Simulation summary

1. H/Ge(001)-(2×1), reaction CH3(g) + H* → CH4(g) (abstraction by a radical) at a surface Ge atom, 2.56 nm² surface cell: transition-state theory on HSE06-D3(BJ)//r2SCAN+rVV10 (remark: r2SCAN+rVV10 missed its lab check on barriers) log10 of the number of barrier crossings per second per free site from the gas at 1 Torr, 300 °C 4.6, log10 of the number of barrier crossings per second per free site from the gas at 1 Torr, 400 °C 4.6, log10 of the number of barrier crossings per second per free site from the gas at 1 Torr, 500 °C 4.5
2. SiO2(101) (α-cristobalite, 4.9 single silanols/nm²), reaction O-SiH3* + glycol → O-SiH2(OCH2CH2OH)* + H2 (co-reactant's ligand exchange; following O-H* + SiH3(NiPr2) → O-SiH3* + HNiPr2; the grafted Si is bonded to one O of the surface), 1.63 nm² supercell: transition-state theory on rev-vdW-DF2//r2SCAN+rVV10 (remark: r2SCAN+rVV10 missed its lab check on barriers; a higher saddle may lie on the way) log10 of the number of barrier crossings per second per free site from the gas at 1 Torr and 100 °C -6.3, log10 of the number of barrier crossings per second per free site from the gas at 1 Torr and 200 °C -5.3, log10 of the number of barrier crossings per second per free site from the gas at 1 Torr and 300 °C -4.6, log10 of the number of barrier crossings per second per free site from the gas at 1 Torr and 400 °C -4.2, log10 surface reaction rate constant (s⁻¹, from the adsorbed state, 100 °C) -4.9, log10 surface reaction rate constant (s⁻¹, from the adsorbed state, 200 °C) -1.3
3. otherwise H-covered Ge(001)-2×1, reaction Ge2H6(g) → GeH3* + GeH3* (dissociative adsorption; GeH3 goes to the Ge atom and GeH3 to the P atom) at the two atoms of one dimer (bare Ge and bare P), 2.56 nm² cell: transition-state theory on HSE06-D3(BJ)//r2SCAN+rVV10 (remark: r2SCAN+rVV10 missed its lab check on barriers) log10 of the number of barrier crossings per second per free site from the gas at 1 Torr, 300 °C 0.0, log10 of the number of barrier crossings per second per free site from the gas at 1 Torr, 400 °C 0.4, log10 of the number of barrier crossings per second per free site from the gas at 1 Torr, 500 °C 0.6, log10 k_ads→TS (k in s⁻¹) at 300 °C 6.5, log10 k_ads→TS (k in s⁻¹) at 400 °C 7.4, log10 k_ads→TS (k in s⁻¹) at 500 °C 8.1
4. H-saturated Si(100)-2×1 (two H per dimer, one on each Si), reaction Si-H* + Si3H8 → Si-SiH2(SiH3)* + SiH4 (ligand exchange on a hydrogen-ended surface), 1.18 nm² supercell: transition-state theory on RPBE//r2SCAN+rVV10 (remark: not checked against measurements) log10 of the number of barrier crossings per second per free site from the gas at 1 Torr and 100 °C -37.2, log10 of the number of barrier crossings per second per free site from the gas at 1 Torr and 200 °C -29.3, log10 of the number of barrier crossings per second per free site from the gas at 1 Torr and 300 °C -24.2, log10 of the number of barrier crossings per second per free site from the gas at 1 Torr and 400 °C -20.5
5. amorphous InGaZnO4 surface with 6.9 OH groups per square nanometer, reaction O-H* + GaMe3 → O-GaMe2* + CH4 (first ligand exchange), 1.16 nm² supercell: transition-state theory on HSE06-D3(BJ)//r2SCAN+rVV10 (remark: r2SCAN+rVV10 missed its lab check on barriers; one patch of a glass that a learned potential made) log10 of the number of barrier crossings per second per free site from the gas at 1 Torr and 400 °C 4.4, log10 surface reaction rate constant (s⁻¹, from the adsorbed state, 100 °C) 3.9, log10 surface reaction rate constant (s⁻¹, from the adsorbed state, 200 °C) 5.7, log10 surface reaction rate constant (s⁻¹, from the adsorbed state, 300 °C) 6.9, log10 surface reaction rate constant (s⁻¹, from the adsorbed state, 400 °C) 7.7
6. hydroxylated rutile SnO2(110), with 4.7 terminal OH and 4.7 bridging OH per nm², reaction O-InCl2* + H2O → O-InCl(OH)* + HCl (co-reactant's ligand exchange; following O-H* + InCl3 → O-InCl2* + HCl; the grafted In is bonded to one O and one OH of the surface), 1.29 nm² cell: transition-state theory on r2SCAN+rVV10 (remark: this method missed its lab check on barriers; sensitive to the slab's thickness; the products lie above the transition state) log10 of the number of barrier crossings per second per free site from the gas at 1 Torr, 200 °C 1.0, log10 of the number of barrier crossings per second per free site from the gas at 1 Torr, 300 °C 1.1, log10 of the number of barrier crossings per second per free site from the gas at 1 Torr, 400 °C 1.2, log10 k_ads→TS (k in s⁻¹) at 100 °C -1.3, log10 k_ads→TS (k in s⁻¹) at 200 °C 1.6, log10 k_ads→TS (k in s⁻¹) at 300 °C 3.5
7. bare TiN(100) facet, reaction N2H4 → NHNH2* + H* (dissociative adsorption), 1.16 nm² surface cell: transition-state theory on rev-vdW-DF2//r2SCAN+rVV10 (remark: r2SCAN+rVV10 missed its lab check on barriers; its electronic state is in doubt) log10 of the number of barrier crossings per second per free site from the gas at 1 Torr, 300 °C 4.6, log10 of the number of barrier crossings per second per free site from the gas at 1 Torr, 400 °C 4.1, log10 k_ads→TS (k in s⁻¹) at 100 °C 4.7, log10 k_ads→TS (k in s⁻¹) at 200 °C 6.4, log10 k_ads→TS (k in s⁻¹) at 300 °C 7.4, log10 k_ads→TS (k in s⁻¹) at 400 °C 8.2
8. clean AlN(10-10), reaction GeH4(g) → GeH3* + H* (dissociative adsorption; GeH3 goes to the N atom and H to the Al atom) at two bonded surface atoms (bare Al and bare N), 1.23 nm² cell: transition-state theory on ωB97M-V//r2SCAN+rVV10 (remark: r2SCAN+rVV10 missed its lab check on barriers) log10 of the number of barrier crossings per second per free site from the gas at 1 Torr, 1100 °C 3.2, log10 of the number of barrier crossings per second per free site from the gas at 1 Torr, 1350 °C 3.2, log10 of the number of barrier crossings per second per free site from the gas at 1 Torr, 1600 °C 3.2, log10 k_ads→TS (k in s⁻¹) at 1100 °C 10.6, log10 k_ads→TS (k in s⁻¹) at 1350 °C 10.8, log10 k_ads→TS (k in s⁻¹) at 1600 °C 10.9
9. HfF4 (100), ligand transfer F* + SnCl4 → Cl* + SnFCl3, which hands Cl to a top Hf atom (originally bonded to 6 F), 1.52 nm² surface cell: transition-state theory on r2SCAN+rVV10 (remark: this method missed its lab check on barriers; a higher saddle may lie on the way; the products lie above the transition state) common logarithm of the reaction frequency per free site in s⁻¹ at 150 °C, gas supplied at 1 Torr 3.0, common logarithm of the reaction frequency per free site in s⁻¹ at 250 °C, gas supplied at 1 Torr 2.4, common logarithm of the reaction frequency per free site in s⁻¹ at 350 °C, gas supplied at 1 Torr 2.0, log10 k_ads→TS (s⁻¹) at 150 °C, adsorbed state as reactant 6.5, log10 k_ads→TS (s⁻¹) at 250 °C, adsorbed state as reactant 7.6, log10 k_ads→TS (s⁻¹) at 350 °C, adsorbed state as reactant 8.3
10. F/NH-terminated β-Si3N4(0001) (6.0 F/nm², 6.0 NH/nm²), etch step (*N)2SiF2 + COF2(g) → (*N)SiF3 + *N(COF) (COF2 breaking the Si-N back bond; once the site has reacted with 1 HF; the site also has a dative bond to *NH2), 1.50 nm² surface cell: transition-state theory on r2SCAN+rVV10 (remark: this method missed its lab check on barriers) decadic logarithm of the barrier-crossing frequency per vacant site in s⁻¹ from the gas at 1 Torr and 25 °C -17.6, decadic logarithm of the barrier-crossing frequency per vacant site in s⁻¹ from the gas at 1 Torr and 250 °C -10.1, decadic logarithm of the barrier-crossing frequency per vacant site in s⁻¹ from the gas at 1 Torr and 600 °C -5.9, log10 of the elementary-step rate constant in s⁻¹ from the adsorbed state at T = 25 °C -11.4, log10 of the elementary-step rate constant in s⁻¹ from the adsorbed state at T = 250 °C -2.1, log10 of the elementary-step rate constant in s⁻¹ from the adsorbed state at T = 600 °C 2.8
11. clean copper (100) surface, reaction H2 → H* + H* (dissociative adsorption), 1.01 nm² surface cell: transition-state theory on rev-vdW-DF2//r2SCAN+rVV10 (remark: r2SCAN+rVV10 missed its lab check on barriers) log10 of the number of barrier crossings per second per free site from the gas at 1 Torr, 100 °C -1.2, log10 of the number of barrier crossings per second per free site from the gas at 1 Torr, 200 °C -0.1, log10 of the number of barrier crossings per second per free site from the gas at 1 Torr, 300 °C 0.7, log10 of the number of barrier crossings per second per free site from the gas at 1 Torr, 400 °C 1.2
12. MgF2 (110), ligand transfer F* + SOCl2 → Cl* + SOFCl, which hands Cl to a top Mg atom (originally bonded to 5 F), 1.58 nm² surface cell: transition-state theory on RPBE//r2SCAN+rVV10 (remark: r2SCAN+rVV10 missed its lab check on barriers; a lower path may exist; the products lie above the transition state) common logarithm of the reaction frequency per free site in s⁻¹ at 150 °C, gas supplied at 1 Torr -12.1, common logarithm of the reaction frequency per free site in s⁻¹ at 250 °C, gas supplied at 1 Torr -9.7, common logarithm of the reaction frequency per free site in s⁻¹ at 350 °C, gas supplied at 1 Torr -8.0
13. fluorinated α-Al2O3(0001), with 10.2 F per nm², ligand transfer F* + BCl3 → Cl* + BFCl2, which hands Cl to a top Al atom (originally bonded to 2 O and 2 F; already with 1 Cl in place of as many F), 1.37 nm² cell: transition-state theory on RPBE//r2SCAN+rVV10 (remark: r2SCAN+rVV10 missed its lab check on barriers; a lower path may exist; the saddle may be that of another motion; the starting surface has a lower form; this method's largest rise lies between other states) common logarithm of the reaction frequency per free site in s⁻¹ at 150 °C, gas supplied at 1 Torr -33.8, common logarithm of the reaction frequency per free site in s⁻¹ at 250 °C, gas supplied at 1 Torr -27.3, common logarithm of the reaction frequency per free site in s⁻¹ at 350 °C, gas supplied at 1 Torr -22.8
14. LiF (100), ligand transfer F* + SOCl2 → Cl* + SOFCl, which hands Cl to a top Li atom (originally bonded to 5 F), 1.18 nm² surface cell: transition-state theory on ωB97M-V//r2SCAN+rVV10 (remark: r2SCAN+rVV10 missed its lab check on barriers; a lower path may exist; this method's largest rise lies between other states) common logarithm of the reaction frequency per free site in s⁻¹ at 150 °C, gas supplied at 1 Torr -10.0, common logarithm of the reaction frequency per free site in s⁻¹ at 250 °C, gas supplied at 1 Torr -8.0, common logarithm of the reaction frequency per free site in s⁻¹ at 350 °C, gas supplied at 1 Torr -6.6, log10 k_ads→TS (s⁻¹) at 150 °C, adsorbed state as reactant -2.6, log10 k_ads→TS (s⁻¹) at 250 °C, adsorbed state as reactant 0.2, log10 k_ads→TS (s⁻¹) at 350 °C, adsorbed state as reactant 2.1
15. clean InAs(110), reaction H2Se(g) → SeH* + H* (dissociative adsorption; SeH goes to the In atom and H to the As atom) at two bonded surface atoms (bare In and bare As), 1.57 nm² cell: transition-state theory on HSE06-D3(BJ)//r2SCAN+rVV10 (remark: r2SCAN+rVV10 missed its lab check on barriers) log10 of the number of barrier crossings per second per free site from the gas at 1 Torr, 400 °C 3.2, log10 of the number of barrier crossings per second per free site from the gas at 1 Torr, 550 °C 3.1, log10 of the number of barrier crossings per second per free site from the gas at 1 Torr, 700 °C 3.0, log10 k_ads→TS (k in s⁻¹) at 400 °C 7.0, log10 k_ads→TS (k in s⁻¹) at 550 °C 8.1, log10 k_ads→TS (k in s⁻¹) at 700 °C 8.8
16. MgCl2 (10-14), ligand transfer Cl* + CF3COOH → CF3COO* + HCl, which hands CF3COO to a top Mg atom (originally bonded to 5 Cl), 1.56 nm² surface cell: transition-state theory on HSE06-D3(BJ)//r2SCAN+rVV10 (remark: r2SCAN+rVV10 missed its lab check on barriers; a lower path may exist; the products lie above the transition state) common logarithm of the reaction frequency per free site in s⁻¹ at 150 °C, gas supplied at 1 Torr 3.2, common logarithm of the reaction frequency per free site in s⁻¹ at 250 °C, gas supplied at 1 Torr 2.6, common logarithm of the reaction frequency per free site in s⁻¹ at 350 °C, gas supplied at 1 Torr 2.1, log10 k_ads→TS (s⁻¹) at 150 °C, adsorbed state as reactant 5.0, log10 k_ads→TS (s⁻¹) at 250 °C, adsorbed state as reactant 6.4, log10 k_ads→TS (s⁻¹) at 350 °C, adsorbed state as reactant 7.3
17. amorphous AlOF, ligand transfer F* + SiBr4 → Br* + SiFBr3, which hands Br to a top Al atom (originally bonded to 4 F and 2 O), 1.39 nm² surface cell: transition-state theory on RPBE//r2SCAN+rVV10 (remark: r2SCAN+rVV10 missed its lab check on barriers; a lower path may exist; one site of one small amorphous model; the barrier may be largely the molecule's release from another site; the starting site has a lower form) common logarithm of the reaction frequency per free site in s⁻¹ at 150 °C, gas supplied at 1 Torr -26.5, common logarithm of the reaction frequency per free site in s⁻¹ at 250 °C, gas supplied at 1 Torr -21.5, common logarithm of the reaction frequency per free site in s⁻¹ at 350 °C, gas supplied at 1 Torr -18.0
18. chlorinated m-HfO2(-111) with 9.2 Cl/nm², ligand transfer Cl* + Ga(CH3)3 → CH3* + GaCl(CH3)2, which hands CH3 to a top Hf atom (originally bonded to 4 O and 3 Cl), 1.31 nm² surface cell: transition-state theory on ωB97M-V//r2SCAN+rVV10 (remark: r2SCAN+rVV10 missed its lab check on barriers; a lower path may exist; includes the strain of a crowded layer; the saddle may be that of another motion; this method's largest rise lies between other states) common logarithm of the reaction frequency per free site in s⁻¹ at 150 °C, gas supplied at 1 Torr -14.4, common logarithm of the reaction frequency per free site in s⁻¹ at 250 °C, gas supplied at 1 Torr -12.0, common logarithm of the reaction frequency per free site in s⁻¹ at 350 °C, gas supplied at 1 Torr -10.3, log10 k_ads→TS (s⁻¹) at 150 °C, adsorbed state as reactant -8.2, log10 k_ads→TS (s⁻¹) at 250 °C, adsorbed state as reactant -4.7, log10 k_ads→TS (s⁻¹) at 350 °C, adsorbed state as reactant -2.3
19. otherwise adsorbate-free GaSb(110) surface, reaction PH3(g) + CH3* → PH2* + CH4(g) (exchange with a surface group; the molecule's H atom bonds to the surface group's C atom, and the rest of the molecule stays on the surface) at a surface Ga atom, next to an H-covered Sb atom, in-plane cell area 1.58 nm²: transition-state theory on ωB97M-V//r2SCAN+rVV10 (remark: not checked against measurements) log10 of the number of barrier crossings per second per free site from the gas at 1 Torr, 400 °C -3.4, log10 of the number of barrier crossings per second per free site from the gas at 1 Torr, 550 °C -2.5, log10 of the number of barrier crossings per second per free site from the gas at 1 Torr, 700 °C -1.8, log10 k_ads→TS (k in s⁻¹) at 400 °C 1.1, log10 k_ads→TS (k in s⁻¹) at 550 °C 3.0, log10 k_ads→TS (k in s⁻¹) at 700 °C 4.4
20. ZnF2 (110), ligand transfer F* + SOCl2 → Cl* + SOFCl, which hands Cl to a top Zn atom (originally bonded to 5 F), 1.65 nm² surface cell: transition-state theory on RPBE//r2SCAN+rVV10 (remark: r2SCAN+rVV10 missed its lab check on barriers; a lower path may exist) common logarithm of the reaction frequency per free site in s⁻¹ at 150 °C, gas supplied at 1 Torr -7.9, common logarithm of the reaction frequency per free site in s⁻¹ at 250 °C, gas supplied at 1 Torr -6.2, common logarithm of the reaction frequency per free site in s⁻¹ at 350 °C, gas supplied at 1 Torr -5.0
21. 4H-SiC(0001):H (1 H per top Si), etch step (*C)3Si(OH) + H2O(g) → (*C)2Si(OH)2 + *CH (H2O breaking the Si-C back bond), 0.98 nm² surface cell: transition-state theory on HSE06-D3(BJ)//r2SCAN+rVV10 with a ωB97M-V cluster correction (remark: r2SCAN+rVV10 missed its lab check on barriers; on the hexagonally stacked one of this polytype's two terraces) decadic logarithm of the barrier-crossing frequency per vacant site in s⁻¹ from the gas at 1 Torr and 25 °C -45.3, decadic logarithm of the barrier-crossing frequency per vacant site in s⁻¹ from the gas at 1 Torr and 250 °C -25.3, decadic logarithm of the barrier-crossing frequency per vacant site in s⁻¹ from the gas at 1 Torr and 600 °C -14.5, log10 of the elementary-step rate constant in s⁻¹ from the adsorbed state at T = 25 °C -41.2, log10 of the elementary-step rate constant in s⁻¹ from the adsorbed state at T = 250 °C -19.2, log10 of the elementary-step rate constant in s⁻¹ from the adsorbed state at T = 600 °C -7.5
22. clean Ge(001)-(2×1), reaction SnH4(g) → SnH3* + H* (dissociative adsorption; SnH3 goes to the Sn atom and H to the Ge atom) at the two atoms of one dimer (bare Ge and bare Sn), 2.56 nm² surface cell: transition-state theory on RPBE//r2SCAN+rVV10 (remark: r2SCAN+rVV10 missed its lab check on barriers; one fragment hasn't reached its own site) log10 of the number of barrier crossings per second per free site from the gas at 1 Torr, 300 °C 0.2, log10 of the number of barrier crossings per second per free site from the gas at 1 Torr, 400 °C 0.6, log10 of the number of barrier crossings per second per free site from the gas at 1 Torr, 500 °C 0.9
23. GaN(10-10), outermost Ga atoms each bonded to one NH2, outermost N atoms each bonded to one H, reaction N-GaMe2* + NH2 → N-GaMe(NH2)* + Me (ligand's substitution by a radical; following N-H* + GaMe3 → N-GaMe2* + CH4; the grafted Ga is bonded to one N and one NH2 of the surface), 0.99 nm² surface cell: transition-state theory on RPBE//r2SCAN+rVV10 (remark: not checked against measurements) log10 of the number of barrier crossings per second per free site from the gas at 1 Torr, 100 °C -13.2, log10 of the number of barrier crossings per second per free site from the gas at 1 Torr, 200 °C -9.9, log10 of the number of barrier crossings per second per free site from the gas at 1 Torr, 300 °C -7.7, log10 of the number of barrier crossings per second per free site from the gas at 1 Torr, 400 °C -6.2